Simulation summary

Q: What does r²SCAN on HSE06 geometries give for the point defect N$_\text{O}$ in alpha-quartz silicon(IV) oxide (charge +1, spin 1, about C1 symmetry, nucleus: O with 2 Si at 1.59 to 1.63 Å, 2.57 Å from the atom with the most spin) (remark: HSE06, which gave the structure, may spread the hole too far; in a test radical the isotropic part was over 25% off the all-electron value)?
A: The isotropic ¹⁷O hyperfine coupling a is -12.0 MHz and the axial ¹⁷O hyperfine coupling b (A∥ = a + 2b) is -4.72 MHz.

Task: estimate the HISS result for a single N-for-O substitution in an amorphous oxide with cation composition In:Ga:Zn = 3:1:2 (at the oxygen site whose three bonds to indium measured 2.03, 2.05 and 2.08 Å before defect formation) (remark: a learned potential made the glass; not checked against measurements, and a related check on crystals missed; a single hole may be bound too weakly; one site in one model).
Answer: transition level below conduction band (+1/0) 2.28 eV, transition level below conduction band (0/-1) 0.32 eV, transition level above valence band (+1/0) 0.83 eV and transition level above valence band (0/-1) 2.80 eV

Task: estimate the HISS result for vacant N site near the junction of Si$_{4}$O$_{5}$N$_{2}$ with the (001) surface of Si (z = 1.0 Å into a-Si$_{4}$O$_{5}$N$_{2}$ (z = 0 at interface 2), bonding neighbors: 3 Si) (remark: one site in one model; the defect moves or rebonds away from this site; the same calculation in HSE06 missed its lab check).
Answer: effective correlation energy U (charge 0) 0.99 eV

Q: What does HSE06 (partly with r²SCAN force constants) + T-matrix and Boltzmann transport give for Al on C's site in 3C-SiC (space group F-43m) (charge +3, 2 unpaired electrons, Al relaxed off the site, like an interstitial beside a vacancy, no free-carrier scattering, 1e20 defects/cm³) (remark: the same calculation in r2SCAN missed its lab check on dopants that give free carriers; leaves out scattering by the defect's spin or reorientation; from a small supercell, whose images affect the defect strongly)?
A: The mean phonon-defect scattering rate from the mass change alone (2 THz) is 0.019 ns⁻¹, the mean phonon-defect scattering rate from the mass change alone (3 THz) is 0.11 ns⁻¹, the mean phonon-defect scattering rate from the mass change alone (4 THz) is 0.38 ns⁻¹, the mean phonon-defect scattering rate from the mass change alone (6 THz) is 2.8 ns⁻¹, the mean phonon-defect scattering rate from the mass change alone (8 THz) is 15 ns⁻¹ and the mean phonon-defect scattering rate from the mass change alone (12 THz) is 11 ns⁻¹.

Task: estimate the PBE0-D3(BJ) result for the gas-phase reaction GeEt2 → GeEt + Et.
Answer: Ge-C distance to the leaving ligand in the reactant 1.995 Å, total Wiberg-Mayer bond order to the leaving ligand 0.96, relaxed force constant of the bond that breaks 206 N/m, Bader charge on the leaving ligand in the reactant -0.42 e and electronic dissociation energy to unrelaxed fragments 294 kJ/mol

Q: What does harmonic transition-state theory on RPBE//rev-vdW-DF2 give for the reaction Ti(CH3CH(CH3)OH)(CH3CH(CH3)O)2(NH)* → Ti(CH3CH(CH3)O)2(NH)* + CH3CH(CH3)OH* on N/Ti-terminated TiN(100)?
A: The log10 of the forward rate constant in s⁻¹ (200 °C) is 9.0, the log10 of the forward rate constant in s⁻¹ (300 °C) is 9.7, the log10 of the forward rate constant in s⁻¹ (400 °C) is 10.2 and the log10 of the backward rate constant in s⁻¹ (300 °C, per site at unit coverages) is 7.4.

Task: estimate the PBEsol result for the band of the symmetric Hf-Cl stretch of Cl bonded to Hf (one mode per cell) at the reacting site after the step Si-H* + HfCl4 → Si-HfCl3* + HCl on Si(100)-(2×1), with one H on each dimer atom (1.2 nm² cell) (remark: not checked against measurements; the product may have lower forms).
Answer: infrared intensity (per cell, field normal to the surface) 0.2 km/mol

Task: estimate the HSE06 ΔSCF result for an O atom (bonded to 1 H at 0.97 Å, 1 Ga at 2.04 Å and 1 Hf at 2.27 Å; bonded to the added H; 0.4 Å into the amorphous InGaZnO4 from the interface) at interstitial H (charge +1; 0.5 Å into the amorphous HfO2 from the interface) in a stack of non-crystalline HfO$_{2}$ layer over a non-crystalline InGaZnO$_{4}$ underlayer (remark: atoms' shifts narrowly missed their lab check; one small model of the interface).
Answer: core-level O 1s binding-energy shift (relative to the same atom without the defect) 2.52 eV

Q: What does r²SCAN+rVV10 give for a W monomer on a pseudomorphic Mo monolayer supported on W(110) (remark: this method missed its lab check on metal adatoms; the added element's arrangement is assumed)?
A: The adsorption energy from the free atom (negative if bound) is -6.464 eV.

Task: estimate the transition-state theory on rev-vdW-DF2//r²SCAN+rVV10 result for the reaction OH* + BuSH → SBu* + H2O (BuSH = butanethiol) on hydroxylated hexagonal La2O3(0001), with 10.0 OH per nm² (1.20 nm² cell, gas at 10 Pa) (remark: this method missed its lab check on sticking probabilities; an upper limit; no saddle was found; the slab has a lower form; the surface has many forms, and lower ones may exist).
Answer: log10 of the reaction probability per collision (250 °C) -0.6

Q: What does optB88-vdW//rev-vdW-DF2 give for adsorbed MoI$_{3}$ on Si-terminated Mo$_{5}$Si$_{3}$(110) (remark: the same calculation in rev-vdW-DF2 missed its lab check on binding energies)?
A: The harmonic free energy of adsorption at 10 Pa (200 °C) is -4.11 eV, the harmonic free energy of adsorption at 10 Pa (300 °C) is -3.80 eV and the harmonic free energy of adsorption at 10 Pa (400 °C) is -3.49 eV.

Q: What does transition-state theory on optB88-vdW//r²SCAN+rVV10 give for the reaction [C5H7O2]* + MoOF4 → F* + [C5H7O2]MoOF3* at a full inhibitor layer of acetylacetone (enol) (bound by Hacac → C5H7O2* + ½ H2; 3.3 per nm²) on bare Mo(110) surface (1.54 nm² slab cell, gas phase at 10 Pa) (remark: not checked against measurements; each molecule is taken to wait as the bound ion; from a constrained structure, not a true saddle; the adsorbed precursor is ionized, so this holds only at about one per cell; the product can fall back, so it assumes a further step that takes 1 s; with estimated vibrations)?
A: The log10 of the net rate per site in s⁻¹, ignoring competing reactions (250 °C) is -6.3, the log10 of the net rate per site in s⁻¹, ignoring competing reactions (400 °C) is -7.8 and the log10 of the net rate per site in s⁻¹, ignoring competing reactions (550 °C) is -8.8.

Q: What does PBEsol ΔSCF on r²SCAN+rVV10 geometries give for a surface O atom (bonded to 2 Hf, and to Hf of the adsorbate; 0.2 Å below the adsorbate-free surface's top heavy atom) beside the adsorbed product of the step O-H* + HfCl4 → O-HfCl3* + HCl on hydroxylated (001) surface of monoclinic HfO$_{2}$ with 7.6 bridging OH groups per nm² (0.95 nm⁻² coverage) (remark: its lab check passed, but had no case like this; the product may have lower forms)?
A: The core-level O 1s binding energy (from the vacuum level of the adsorbate-free surface, calibrated to one measured line) is 535.57 eV and the core-level O 1s binding-energy shift (relative to the substrate's own line) is 0.16 eV.

Q: What does transition-state theory on optB88-vdW//r²SCAN+rVV10 give for tetrakis(dimethylamido)hafnium adsorbed on a full inhibitor layer of benzenethiol (bound by PhSH → C6H5S* + ½ H2; 5.4 per nm²), less one molecule per cell, on bare Cu(111) (1.48 nm² cell, gas at 10 Pa) (remark: not checked against measurements; with estimated vibrations)?
A: The log10 of the equilibrium fractional coverage by the intact molecule, ignoring reactions (250 °C) is -8.0.

Q: What does ωB97M-V/SMD//B3LYP-D4 give for the aqueous oxidation of the Si-Si bond of Si(OSiH3)3-SiH3 (a cluster model of silicon under its native oxide) by H2O2 (3 further explicit waters, etchant at 1 mol/L, one-step oxidation) (remark: this method missed its lab check)?
A: The electronic energy of the reactant complex relative to the separated reactants is -27.8 kJ/mol, the electronic energy of the transition state relative to the separated reactants (2 Si-O bonds form, Si-Si breaks, O-O breaks and 4 H transfers) is 48.4 kJ/mol and the electronic energy of the product complex relative to the separated reactants is -579.9 kJ/mol.

Task: estimate the r²SCAN+rVV10 result for the polar Pca2₁ phase of ZrO$_{2}$ with 3.12 cat.% Ca and compensating vacancies on 1.56% of O sites (one Zr$_{31}$CaO$_{63}$ quasi-random supercell as a single-domain (111) film, equibiaxial strain of +3%, Voigt axes set with 1 on the long axis and 3 on the polarization vector counted from the fluorite structure) (remark: not checked against measurements).
Answer: piezoelectric constant e33 -1.31 C/m², piezoelectric constant e31 -2.54 C/m², piezoelectric constant e32 -2.40 C/m², piezoelectric constant e15 -0.29 C/m² and piezoelectric constant e24 1.00 C/m²

Q: What does rev-vdW-DF2 give for the reaction Al(acac)(CH3)* → Al(acac)* + CH3* on Al-terminated θ-CuAl2(001) (acac: acetylacetonate) (remark: this method missed its lab check)?
A: The activation barrier from the adsorbed reactant is 1.41 eV.

Q: What does LAK on r²SCAN geometries give for an O atom (bonded to 1 In and 2 Ga; 2.81 Å from the defect) at interstitial H (charge -1; as a hydroxyl; nearest metals Ga at 2.2 Å, Zn at 2.4 Å, In at 2.7 Å, Ga at 2.8 Å and Zn at 2.9 Å) in amorphous InGaZnO4 of low density (5.53 g/cm³) (remark: such values missed their lab check; a learned potential made the glass; metals trap two of the electrons, and in HSE06 such forms are almost never as stable as charge +1; includes a lasting rearrangement of the glass)?
A: The quadrupole coupling C_Q of ¹⁷O is 5.08 MHz.

Task: estimate the a collision-limit estimate on ωB97M-V//PBE0-D3(BJ) result for the gas-phase reaction GeCl3(OH) → GeCl3 + OH (remark: not checked against measurements).
Answer: log10 of an upper bound on the high-pressure rate constant in s⁻¹ (200 °C) -26.6, log10 of an upper bound on the high-pressure rate constant in s⁻¹ (300 °C) -18.9 and log10 of an upper bound on the high-pressure rate constant in s⁻¹ (400 °C) -13.5

Task: estimate the r²SCAN+rVV10 result for the polar Pca2₁ phase of HfO$_{2}$ with 3.12 cat.% Ca and compensating vacancies on 1.56% of O sites (uniform switching with polar-spacer interchange, (111) film, ε$_{biax}$ = +3%, one quasirandom Hf$_{31}$CaO$_{63}$ cell).
Answer: mean travel of the anions relative to the cations 0.469 Å and effective charge of an anion over its travel -1.93 e

Q: What does r²SCAN+rVV10 give for cation-codoped polar orthorhombic ZrO$_{2}$ containing Y (6.25% of cation sites) and Ta (6.25% of cation sites) ((001) growth plane, 0% biaxial strain, disorder represented by a single quasi-random Zr$_{28}$Y$_{2}$Ta$_{2}$O$_{64}$ supercell)?
A: The mean Born effective charge of Y is 4.03 e, the mean Born effective charge of Zr is 5.38 e, the mean Born effective charge of Ta is 6.28 e and the mean Born effective charge of O is -2.68 e.

Task: estimate the transition-state theory on optB88-vdW//r²SCAN+rVV10 result for tricarbonyl(1,3-cyclohexadiene)ruthenium adsorbed on a full inhibitor layer of 3-hexyne (bound by hexyne → C6H9* + ½ H2; 3.2 per nm²) on bare Ru(0001) surface (1.57 nm² supercell) (remark: not checked against measurements; with estimated vibrations).
Answer: log10 of the rate constant of molecular desorption in s⁻¹ (150 °C) 12.2

Q: What does transition-state theory on optB88-vdW//r²SCAN+rVV10 give for tetrakis(dimethylamido)zirconium adsorbed on a full inhibitor layer of (dimethylamino)trimethylsilane (bound by SiMe3(NMe2) + H* → SiC3H9* + C2H7N; 3.0 per nm²) on hydroxylated monoclinic ZrO2(-111), with 4.5 bridging OH per nm² (1.33 nm² cell, gas at 10 Pa) (remark: not checked against measurements; with estimated vibrations)?
A: The log10 of the equilibrium fractional coverage by the intact molecule, ignoring reactions (250 °C) is -6.9.

Task: estimate the rev-vdW-DF2 result for CH$_{2}$CHCHCH$_{2}$(ads) on Ir(111) (surface cell area 1.03 nm²).
Answer: mean adsorption energy per adsorbate (negative if bound) (1.0 per nm²) -2.43 eV, mean adsorption energy per adsorbate (negative if bound) (1.9 per nm²) -2.34 eV, mean adsorption energy per adsorbate (negative if bound) (2.9 per nm²) -2.29 eV and mean adsorption energy per adsorbate (negative if bound) (3.9 per nm²) -1.97 eV